Simulation summary

[transition-state theory on RPBE//r²SCAN+rVV10] α-cristobalite SiO₂(101) with a single-silanol surface concentration of 4.9 × 10¹⁴ cm⁻², reaction O-SiMe2Cl* + H2O → O-SiMe2(OH)* + HCl (co-reactant's ligand exchange; following O-H* + SiMe2Cl2 → O-SiMe2Cl* + HCl; the grafted Si is bonded to one O of the surface), simulation cell of area 1.63 nm² (remark: r2SCAN+rVV10 missed its lab check on barriers; a higher saddle may lie on the way): base-10 logarithm of the forward reaction rate constant (s⁻¹) from the adsorbed complex at 300 °C = -0.2, base-10 logarithm of the forward reaction rate constant (s⁻¹) from the adsorbed complex at 400 °C = 1.4
[transition-state theory on RPBE//r²SCAN+rVV10] β-Si3N4(0001) with 6.0 NH2 and 6.0 NH per nm², reaction Ga-N-H* + BCl3 → Ga-N-BCl2* + HCl (next cycle's ligand exchange; following N-H* + GaMe3 → N-GaMe2* + CH4 and then N-GaMe2* + NH3 → N-GaMe(NH2)* + CH4 and then N-GaMe(NH2)* + NH3 → N-Ga(NH2)2* + CH4; the grafted Ga is bonded to one N and one NH2 of the surface), 1.50 nm² cell (remark: r2SCAN+rVV10 missed its lab check on barriers): base-10 logarithm of the forward reaction rate constant (s⁻¹) from the adsorbed complex at 100 °C = 1.3, base-10 logarithm of the forward reaction rate constant (s⁻¹) from the adsorbed complex at 200 °C = 3.8, base-10 logarithm of the forward reaction rate constant (s⁻¹) from the adsorbed complex at 300 °C = 5.5, base-10 logarithm of the forward reaction rate constant (s⁻¹) from the adsorbed complex at 400 °C = 6.6
[transition-state theory on ωB97M-V//r²SCAN+rVV10] hydroxyl-terminated α-Al₂O₃(0001), 15.3 bridging OH per nm², reaction O-AlMe(OiPr)* + H2O2 → O-Al(OMe)(OiPr)* + H2O (oxidant's insertion; following O-H* + AlMe2(OiPr) → O-AlMe(OiPr)* + CH4; the grafted Al is bonded to one O and one OH of the surface), surface supercell of 1.37 nm² (remark: not checked against measurements; its electronic state is in doubt): log10 of the surface reaction rate constant in s⁻¹, starting from the adsorbed state, at 400 °C = 3.6
[transition-state theory on rev-vdW-DF2//r²SCAN+rVV10] OH-Si(111) (every atop Si site bearing one OH), etch step (*Si)3Si(OH) + HF(g) + H2O(g) → (*Si)2SiF(OH) + *SiH + H2O(g) (HF breaking the Si-Si back bond, with H2O as the proton's relay), in-plane cell area of 1.15 nm² (remark: r2SCAN+rVV10 missed its lab check on barriers; a higher saddle may lie on the way): log10 k (k in s⁻¹, reaction from the adsorbed state, 25 °C) = -18.2, log10 k (k in s⁻¹, reaction from the adsorbed state, 250 °C) = -4.9, log10 k (k in s⁻¹, reaction from the adsorbed state, 600 °C) = 2.3
[transition-state theory on HSE06-D3(BJ)//r²SCAN+rVV10] Ge(001)-(2×1) with all other surface sites capped by H, reaction SiCl3* + H* → SiCl2* + HCl(g) (elimination from an adsorbed fragment; the group's Cl leaves with the other site's H, and its Si atom bonds to that site) at the two atoms of one dimer (Ge-SiCl3 and Ge-H), surface supercell of 2.56 nm² (remark: not checked against measurements): log10 of the rate constant in s⁻¹ at 300 °C = -10.0, log10 of the rate constant in s⁻¹ at 400 °C = -6.4, log10 of the rate constant in s⁻¹ at 500 °C = -3.7